| formula | space group | system | theory | DOS within ~0.4 eV of EF [states/eV per atom] |
|---|---|---|---|---|
| CuNiIrS4 | Imma | Rh substituting for Ir, 1 in 4 | DFT-r2SCAN | 0.457 |
| Mg2LaPd2 | I4/mmm | - | rev-vdW-DF2 | 0.509 |
| Ag15In4Bi | P4/mmm | neutral V_{Ag} center (site 3 of 6), cell size N_atoms = 40 | DFT-r2SCAN | 0.306 |
| Pd8AuSn2 | Immm | neutral Pd-on-Sn antisite, 33-atom cell | rMS-RPBEl | 0.680 |